Calculated properties

Task: estimate the detailed balance with unit sticking on optB88-vdW//rev-vdW-DF2 result for Al(CH₃)₃ adsorbed on the Rh (100) facet (remark: the same calculation in rev-vdW-DF2 missed its lab check on binding energies).
Answer: log10 of the desorption rate constant in s⁻¹ at 200 °C -3.7, log10 of the desorption rate constant in s⁻¹ at 300 °C 0.3 and log10 of the desorption rate constant in s⁻¹ at 400 °C 3.0

Q: What does rev-vdW-DF2 give for gaseous Cr(C9H10S)(CO)3 (C9H10S has SMILES CC1SCc2ccccc21) (from the crystal with space group P21, 2 formula units per primitive cell)?
A: The net dipole moment is 6.36 D, the lowest normal-mode frequency (harmonic) is 24 cm⁻¹ and the average chromium–carbon bond length is 2.080 angstrom.

Task: estimate the r2SCAN+rVV10 result for a single V adatom on Pt(100) (remark: functionals disagree on its spin).
Answer: shortest adatom–Pt bond length at the global-minimum site 2.39 angstrom, adatom height at the lowest-energy site, relative to the outermost atom of the clean surface 1.40 angstrom, atoms-in-molecules (AIM) charge at the lowest-energy site 1.26 e and adatom spin moment magnitude (Hirshfeld) at the preferred adsorption site 1.32 μ_B

Task: estimate the PBEsol on HSE06 geometries result for a N dopant on an O site neighboring a Mg dopant on an In site in bixbyite In₂O₃ (Ia-3) (charge +2, spin 1, on the In site with 6 O at a mean 2.19 Å, about C1 symmetry, nucleus: In with 5 O at 2.10 to 2.18 Å and 1 N at 2.51 Å, 2.51 Å from the atom with the most spin).
Answer: CQ(¹¹⁵In) 184 MHz and spin density integrated over the atom's Voronoi cell 0.024 electrons

Q: What does HSE06 on r2SCAN geometries give for an O atom (bonded to 2 In and 1 Ga; to 3 In and 1 Ga without the defect; 2.86 Å from the defect) at interstitial H (charge -1; as a hydroxyl; nearest metals Zn at 2.3 Å, In at 2.6 Å, Ga at 2.8 Å, In at 2.9 Å and Zn at 3.0 Å) in amorphous In-Ga-Zn oxide (In:Ga:Zn = 5:1:3) (remark: such values missed their lab check; a learned potential made the glass; it may ionize in a larger cell; metals trap two of the electrons, and in HSE06 such forms are almost never as stable as charge +1)?
A: The nuclear quadrupole coupling constant C_Q of ¹⁷O is -2.53 MHz.

Task: estimate the HSE06 + one-dimensional multiphonon theory result for a Mg dopant on a Si site in 3C-SiC (net spin 2 μB at charge 0 and 1 μB at charge -1) (remark: from an extrapolated curve; other routes probably dominate; such values missed their lab check badly, and real capture can be far faster).
Answer: electron capture cross section by direct multiphonon emission at 300 K for the defect in charge state 0 3.8e-21 cm², electron capture cross section by direct multiphonon emission at 150 K for the defect in charge state 0 1.9e-21 cm², electron capture cross section by direct multiphonon emission at 450 K for the defect in charge state 0 1e-20 cm², electron trapping coefficient at 300 K via direct multiphonon emission, trap charge state 0 prior to capture 7.9e-14 cm³/s, Eσ for electron capture near 300 K, initial charge state q = 0 0.05 eV and hole capture cross section by direct multiphonon emission at 300 K for the defect in charge state -1 5.6e-15 cm²

Q: What does RPBE + defect scattering theory give for interstitial B next to a vacancy of Ta in TaSi2 (P6222) (in a hole beside the vacant site) (remark: not checked against measurements)?
A: The Δρ0,avg/c in the dilute limit is 74.5 μΩ cm per at.%.

Task: estimate the r2SCAN+rVV10 result for an N atom (bonded to H, C and Si, and to Si of the surface) of intact adsorbed SiH2(NHtBu)2 on dried amorphous SiO2, with strained, exposed Si and 1.4 free OH per nm² (coverage 0.69 per nm²) (remark: one small patch, and a learned potential made the glass; the surface is metastable, as it has a lower form).
Answer: r(N-H) 1.02 angstrom, r(N-C) 1.55 angstrom, r(N-Si) 1.86 angstrom, N–Si(surf) bond length 1.94 angstrom and height above the topmost non-hydrogen atom of the adsorbate-free surface 0.4 angstrom

Task: estimate the r2SCAN+rVV10 result for the 6-cation-layer rutile (P42/mnm) TiO₂(110) slab in vacuum (2×1 cell, bare, doped with 1 Al for Ti and 1 F for O per 38 Å² cell, dopants in the outermost cation layer) (remark: not checked against measurements).
Answer: mean change on doping in the bond vectors of cation layer 1, counted from the face near the dopants 0.14 angstrom, mean change on doping in the bond vectors of cation layer 2, counted from the face near the dopants 0.08 angstrom, mean change on doping in the bond vectors of cation layer 3, counted from the face near the dopants 0.04 angstrom, mean change on doping in the bond vectors of cation layer 4, counted from the face near the dopants 0.02 angstrom, mean change on doping in the bond vectors of cation layer 5, counted from the face near the dopants 0.01 angstrom and mean change on doping in the bond vectors of cation layer 6, counted from the face near the dopants 0.00 angstrom

Q: What does HSE06 + one-dimensional multiphonon theory give for an As vacancy defect neighboring an O dopant on an As site in zinc blende GaAs (F-43m) (net spin 1 μB at charge +1 and 0 μB at charge 0, in a metastable form at charge +1) (remark: one charge is never the lowest (negative U); one vibration describes it poorly; from an extrapolated curve; such values missed their lab check badly, and real capture can be far faster)?
A: The hole capture cross section by direct multiphonon emission at 300 K for the defect in charge state 0 is 8e-15 cm², the hole capture cross section by direct multiphonon emission at 150 K for the defect in charge state 0 is 1.2e-14 cm², the hole capture cross section by direct multiphonon emission at 450 K for the defect in charge state 0 is 5.9e-15 cm², the hole capture coefficient Cp at 300 K by direct multiphonon capture, initial charge state 0 is 1.2e-07 cm³/s and the Ea(σp) near 300 K, q = 0 before capture is -0.02 eV.

Task: estimate the harmonic transition-state theory on r2SCAN+rVV10//rev-vdW-DF2 result for the reaction Al(Cp)* → Al* + (Cp)* on Al-terminated D023-ZrAl3(110) (remark: the same calculation in rev-vdW-DF2 missed its lab check on barriers).
Answer: log10 of the forward rate coefficient in s⁻¹ at 200 °C 5.1, log10 of the forward rate coefficient in s⁻¹ at 300 °C 6.4, log10 of the forward rate coefficient in s⁻¹ at 400 °C 7.3, log10(k_rev/s⁻¹) at 300 °C, per site at unit coverages 6.4 and base-10 logarithm of the reactive sticking coefficient at 300 °C 0.0

Task: estimate the r2SCAN+rVV10 result for the Hf_Mo substitutional defect near the interface of amorphous HfO₂ on 1L MoS₂ (3.0 Å into the monolayer MoS2 from interface 2, at a site bonded to 6 S, Fermi level at the VBM of monolayer MoS2, against hcp Hf and bcc Mo) (remark: one site in one model; not checked against measurements).
Answer: defect formation energy in charge state +1 -0.38 eV, defect formation energy in charge state -1 0.12 eV and defect formation energy in charge state -2 1.05 eV

Q: What does HSE06 give for interstitial C in Ga3AlP4 (P-43m) (an ordered alloy)?
A: The r_min(C–P), charge state q = +2 is 1.75 angstrom, the r_min(C–P), charge state q = +1 is 1.77 angstrom, the r_min(C–P), charge state q = 0 is 1.69 angstrom and the r_min(C–P), charge state q = -1 is 1.75 angstrom.

Q: What does LAK ΔSCF on r2SCAN geometries give for an O atom (of a hydroxyl; neighbours In at 2.14 Å (which has 5 O), In at 2.37 Å (6 O), In at 2.43 Å (5 O); H at 0.986 Å; 0.99 Å from the defect) at interstitial H (charge +1; as a hydroxyl; nearest metals In at 2.5 Å, In at 2.6 Å, In at 2.8 Å, In at 2.9 Å and Ga at 3.1 Å) in amorphous In-Ga-Zn oxide (In:Ga:Zn = 2:3:1) (remark: a learned potential made the glass; without the cell's charged background, about 0.2 eV higher per unit of positive charge)?
A: The O 1s core-level shift (CLS) from the mean O binding energy in the pristine film is 1.62 eV.

Q: What does DD-PBE0 on HSE06 geometries give for a Fe dopant on a Ga site neighboring a F dopant on a N site in wurtzite GaN (charge +2, spin 5/2, about Cs symmetry, nucleus: Ga with 4 N at 1.93 to 1.96 Å, 3.2 Å from the atom with the most spin, mean of 2 alike, the lower in isotropic coupling's size of 2 such)?
A: The CQ(⁶⁹Ga) is -9.10 MHz and the spin density integrated over the atom's Voronoi cell is 0.012 electrons.

Q: What does r2SCAN+rVV10//rev-vdW-DF2 give for the reaction Si2H6* → 2 SiH3* on Ni/Si-terminated NiSi(111) precovered with 6.9 Cl per nm² (1.16 nm² cell) (remark: not checked against measurements)?
A: The ΔE of reaction with adsorbates at infinite separation is -0.81 eV.

Q: What does transition-state theory on r2SCAN+rVV10 give for an individual Mn atom on the (100) surface of Ag (remark: this method missed its lab check on barriers)?
A: The hopping rate per path in the easiest direction at 25 °C is 32000 s⁻¹, the hopping rate per path in the easiest direction at 100 °C is 1.3e+06 s⁻¹, the hopping rate per path in the easiest direction at 250 °C is 9e+07 s⁻¹ and the hopping rate per path in the easiest direction at 400 °C is 9.3e+08 s⁻¹.

Q: What does HSE06 give for a C dopant on a Ga site in ordered Ga₀.₂₅Al₀.₇₅P (P-43m) (an ordered alloy, with the pure elements as reservoirs) (remark: not checked against measurements)?
A: The E_form (EF at midgap) is 4.62 eV, the defect charge state q (EF at midgap) is 1 e, the formation energy E_f of the defect with charge +1 for a Fermi level at the top of the valence band is 3.47 eV and the formation energy E_f of the defect with charge -1 for a Fermi level at the top of the valence band is 6.95 eV.

Task: estimate the ωB97M-V/SMD//B3LYP-D4 with no outer waters result for [Zr(C₃H₂O₄)(OH)(H₂O)₄]⁺(aq) (distorted pentagonal bipyramidal, singlet, ligand bound by 2 carboxyl O; ligand, in any protonation state: malonate).
Answer: intrinsic atomic orbital partial charge on zirconium 1.77 e, net IAO partial charge on the bound malonate -1.23 e, IAO charge per coordinated H2O (avg.) 0.20 e, net IAO charge on coordinated hydroxide -0.33 e and most positive IAO partial charge among the hydrogen atoms 0.448 e

Q: What does LAK on r2SCAN geometries give for a Zn atom (bonded to 3 O; 3.49 Å from the defect) at an O vacancy holding one H (charge +1; as H on metal; the missing O was bonded to 4 Zn; nearest metals Zn at 1.8 Å, Zn at 1.9 Å, Zn at 2.6 Å, Zn at 2.7 Å and Zn at 3.1 Å) in amorphous Ga-Zn oxide (Ga:Zn = 1:5) (remark: such values missed their lab check; a learned potential made the glass)?
A: The electric quadrupole interaction constant C_Q(⁶⁷Zn) is 53.6 MHz.

Q: What does PBEsol on HSE06 geometries give for S on O's site next to Sr on Hf's site in monoclinic HfO2 (P21/c) (charge +1, spin 1/2, on the O site with 3 Hf at a mean 2.08 Å, about C1 symmetry, nucleus: O with 4 Hf at 2.12 to 2.28 Å, 2.8 Å from the atom with the most spin) (remark: this charge is never the stable one)?
A: The isotropic part of the ¹⁷O hyperfine tensor is -4.15 MHz, the anisotropic part b of the ¹⁷O hyperfine interaction (A∥ = a_iso + 2b) is -2.39 MHz, the ¹⁷O nuclear quadrupole coupling e²Qq/h is -0.95 MHz and the spin density integrated over the atom's Voronoi cell is 0.016 electrons.

Q: What does rev-vdW-DF2 give for Mo(PF₃)₆ on the Mo/Si-terminated (110) surface of tetragonal MoSi₂ (remark: this method missed its lab check)?
A: The Ead (negative = bound) is -0.57 eV and the E_f (vs. Mo(s), HF(g), PH₃(g), H₂(g)) is -12.03 eV.

Task: estimate the transition-state theory on r2SCAN+rVV10 result for the reaction S (adatom) + Si (top layer) → S (top layer) + Si (adatom) (an adatom's exchange into the top layer) on clean Si(001)-(2×1) surface, εxx = εyy = +3.0% (2.51 nm² cell) (remark: not checked against measurements; a bare dimer is flat rather than buckled in some state; a lower path may exist; a structure isn't fully relaxed; on this stretched face a flat dimer may be lower).
Answer: log10[k(400 °C)/s⁻¹], starting from an intermediate -4.1, log10[k(600 °C)/s⁻¹], starting from an intermediate -0.1, log10[k(800 °C)/s⁻¹], starting from an intermediate 2.4 and log10[k(1000 °C)/s⁻¹], starting from an intermediate 4.1

Q: What does transition-state theory with Eckart tunneling on CCSD(T)//ωB97X-D3(BJ) give for the vapor-phase conversion of GaF₃ and SiCl₃ into GaF₂ and SiCl₃F by an abstraction mechanism (remark: this method's rates of abstraction were about tenfold off measurements; overstated, as the saddle lies below the reactants; its basis overbinds saddles with such heavy atoms, so the barrier is probably too low)?
A: The decadic logarithm of the reaction rate constant in cm³ per molecule per second at 100 °C in the high-pressure limit is -12.4, the decadic logarithm of the reaction rate constant in cm³ per molecule per second at 200 °C in the high-pressure limit is -12.9, the decadic logarithm of the reaction rate constant in cm³ per molecule per second at 300 °C in the high-pressure limit is -13.2 and the decadic logarithm of the reaction rate constant in cm³ per molecule per second at 400 °C in the high-pressure limit is -13.4.